Relaxed structures from a DFT study of the gas-phase abstraction Co(tmeda)Cl2 + NH2 → Co(CH3N(CH2)CH2CH2N(CH3)CH3)Cl2 + NH3; tmeda: tetramethylethylenediamine

They can include metastable forms and fragments. Learned potentials proposed many of the starting structures.

The products' complex (6 C, 2 Cl, 1 Co, 18 H and 3 N atoms, triplet), relaxed in ωB97X-D3(BJ):
30
pbc="F F F"
Co -0.131 0.606 0.949
C 2.296 -1.094 -0.162
H 2.734 -2.049 -0.514
H 2.856 -0.724 0.706
H 2.4 -0.353 -0.965
N 0.892 -1.271 0.224
C 0.821 -2.271 1.301
H -0.224 -2.405 1.605
H 1.248 -3.237 0.97
H 1.39 -1.895 2.161
C 0.046 -1.647 -0.909
H -0.928 -1.952 -0.503
H 0.472 -2.494 -1.484
C -0.155 -0.453 -1.838
H -0.908 -0.699 -2.6
H 0.772 -0.194 -2.368
N -0.617 0.737 -1.097
C 0.308 1.674 -0.669
H 1.344 1.524 -0.976
H -0.041 2.705 -0.587
H -1.417 3.275 1.495
C -2.008 1.13 -1.324
H -2.265 1.951 -0.645
H -2.664 0.284 -1.084
H -2.147 1.45 -2.371
Cl 1.624 1.104 2.318
Cl -2.06 -0.544 1.567
N -1.168 2.373 1.886
H -1.994 1.946 2.294
H -0.478 2.523 2.618

The reactants' complex (6 C, 2 Cl, 1 Co, 18 H and 3 N atoms, triplet), relaxed in ωB97X-D3(BJ):
30
pbc="F F F"
Co -0.447 0.435 1.215
C -1.914 0.937 -1.279
H -2.005 1.26 -2.332
H -2.435 1.647 -0.625
H -2.376 -0.049 -1.151
N -0.495 0.879 -0.884
C 0.13 2.198 -1.075
H -0.425 2.935 -0.48
H 1.167 2.173 -0.711
H 0.119 2.494 -2.14
C 0.21 -0.181 -1.637
H -0.258 -0.335 -2.624
H 1.241 0.146 -1.823
C 0.204 -1.474 -0.838
H 0.767 -2.26 -1.375
H -0.827 -1.826 -0.694
N 0.776 -1.235 0.499
C 2.21 -0.908 0.404
H 2.633 -0.859 1.412
H 2.366 0.075 -0.054
H 2.739 -1.68 -0.185
C 0.638 -2.436 1.34
H -0.412 -2.745 1.376
H 0.967 -2.193 2.36
H 1.26 -3.259 0.942
Cl -2.204 -0.915 1.571
Cl 1.216 1.2 2.475
N -1.502 1.956 1.71
H -0.995 2.436 2.455
H -2.348 1.585 2.146
